DFT results

At the DFT-r2SCAN level, tetragonal Pd5AgAu4 [P4/mmm] shows a shear modulus μ of 42.9 GPa, a tensile modulus of 118 GPa, a Poisson ratio of 0.38, a mass density of 14.7 g/cc, a bulk modulus −V(∂P/∂V) of 163 GPa and a universal anisotropy index (5G_V/GR + KV/KR − 6) of 1.3. According to DFT-r2SCAN, orthorhombic MgPd2As [Pnma] has a shear modulus μ of 35.9 GPa, a tensile modulus of 97.6 GPa, a Poisson ratio of 0.36, a mass density of 7.78 g/cc, a bulk modulus −V(∂P/∂V) of 112 GPa and a universal anisotropy index (5G_V/GR + KV/KR − 6) of 0.81. According to r2SCAN+rVV10, triclinic C26H22Bi2Br6S4 [P-1] has a shear modulus μ of 6.5 GPa, a tensile modulus of 16.6 GPa, a Poisson ratio of 0.27, a mass density of 2.78 g/cc, a bulk modulus −V(∂P/∂V) of 10.5 GPa and a universal anisotropy index (5G_V/GR + KV/KR − 6) of 4.5. At the DFT-r2SCAN level, cubic Er3Ni6Ga2 [Im-3m] shows a shear modulus μ of 61.2 GPa, a tensile modulus of 156 GPa, a Poisson ratio of 0.28, a mass density of 9.78 g/cc, a bulk modulus −V(∂P/∂V) of 116 GPa and a universal anisotropy index (5G_V/GR + KV/KR − 6) of 0.33. At the r2SCAN+rVV10 level, SrZrAs2 [R-3m] shows a shear modulus μ of 49.3 GPa, a tensile modulus of 121 GPa, a Poisson ratio of 0.23, a mass density of 5.52 g/cc, a bulk modulus −V(∂P/∂V) of 74.8 GPa and a universal anisotropy index (5G_V/GR + KV/KR − 6) of 0.92. According to DFT-r2SCAN, monoclinic CoRhAs6 [C2/m] has a shear modulus μ of 88.7 GPa, a tensile modulus of 215 GPa, a Poisson ratio of 0.21, a mass density of 6.96 g/cc, a bulk modulus −V(∂P/∂V) of 125 GPa and a universal anisotropy index (5G_V/GR + KV/KR − 6) of 0.04. According to r2SCAN+rVV10, monoclinic C6H4CuN6O4 [C2/m] has a shear modulus μ of 8.8 GPa, a tensile modulus of 23.3 GPa, a Poisson ratio of 0.32, a mass density of 1.95 g/cc, a bulk modulus −V(∂P/∂V) of 17.7 GPa and a universal anisotropy index (5G_V/GR + KV/KR − 6) of 4.1. At the DFT-r2SCAN level, Ag4ZnAl2 [R-3m] shows a shear modulus μ of 20.6 GPa, a tensile modulus of 57.6 GPa, a Poisson ratio of 0.40, a mass density of 7.62 g/cc, a bulk modulus −V(∂P/∂V) of 92.3 GPa and a universal anisotropy index (5G_V/GR + KV/KR − 6) of 6.2.